Compound & Case & Theory & Remark & Shortest adsorbate–surface Cl–Ru distance [Å] \\
\hline
atomic Cl adsorbed on Ru(0001), with a quarter layer of O in hcp hollows (2×2) & adsorbate density 0.99 nm^-2 & rev-vdW-DF2 & - & 2.48 \\
AlMe2Cl on the clean, unpassivated RuO₂(110) surface & associative (non-dissociative) adsorption at 0.85 nm⁻² & rev-vdW-DF2 & partly dissociated, with a bond stretched by over 18%; at best metastable, as a reacted form is lower in r2SCAN+rVV10 & 2.37 \\